DFT results

FrKI2 (R-3m) | r2SCAN+rVV10 | electron density of states mass 0.33 m_e | effective density of conduction states at 300 K 4.8e+18 per cm³ | distance to the next conduction band 1.62 eV | hole mass 2.7 m_e | hole density of states mass 3.6 m_e | effective density of valence states at 300 K 1.7e+20 per cm³
RbFeNbSe3 (P21/m) | r2SCAN | electron density of states mass 1.8 m_e | effective density of conduction states at 300 K 5.9e+19 per cm³ | distance to the next conduction band of its spin 0.08 eV | hole mass 1.0 m_e | hole density of states mass 2.3 m_e | effective density of valence states at 300 K 8.5e+19 per cm³
ScAlTeO6 (P-31c) | r2SCAN | electron density of states mass 2.7 m_e | effective density of conduction states at 300 K 1.1e+20 per cm³ | distance to the next conduction band 0.48 eV | hole mass 3.5 m_e | hole density of states mass 13 m_e | effective density of valence states at 300 K 1.2e+21 per cm³
CsUPo2 (P63/mmc) | r2SCAN+rVV10 | electron density of states mass 0.65 m_e | effective density of conduction states at 300 K 1.3e+19 per cm³ | distance to the next conduction band of its spin 0.16 eV | distance to the conduction bottom of the other spin 0.42 eV | hole mass 2.3 m_e | hole density of states mass 4.6 m_e